Simulation summary

a-InGaZnO4 cooled at a rate of 270 × 10¹² K/s, O atom (bonded to 3 In and 1 Zn; 3.03 Å from the defect) at interstitial H (charge -1; as H on metal; nearest metals In at 1.8 Å, Zn at 2.0 Å, Zn at 2.5 Å, Ga at 3.2 Å and Zn at 3.2 Å) by LAK on r²SCAN geometries (remark: such values missed their lab check; a learned potential made the glass; usually not the lowest form at this charge; includes a lasting rearrangement of the glass) => ¹⁷O QCC (C_Q) 2.66 MHz